Simulation summary

Compound & Space group & Theory & net magnetic moment μ [Bohr magnetons per atom] \\
\hline
hexagonal Hf$_3$Co$_2$Zn$_3$ & P$\bar{6}$2m, hexagonal & DFT-r2SCAN & 0.0 \\
cubic TaTc & Pm$\bar{3}$m, cubic & DFT-r2SCAN & 0.0 \\
Zr2CuGa3 & Cm & DFT-r2SCAN & 0.0 \\
orthorhombic CsY$_2$F$_7$ & Cmmm, orthorhombic & DFT-r2SCAN & 0.0 \\
orthorhombic YCu$_2$Al$_5$ & Immm, orthorhombic & DFT-r2SCAN & 0.0 \\
tetragonal LiPd$_4$Zn$_8$ & I4/mmm, tetragonal & DFT-r2SCAN & 0.0 \\
triclinic Cu$_{23}$Ag$_{17}$ & P1, triclinic & DFT-r2SCAN & 0.0 \\
hexagonal Mg$_5$Ni$_9$P$_7$ & P$\bar{6}$, hexagonal & DFT-r2SCAN & 0.0 \\